Computed values

With r2SCAN meta-GGA, we obtain for a (331)-oriented surface of half-Heusler ZrIrAs (space group #216) (remark: may be polar) a specific surface energy of 1.90 J/m^2.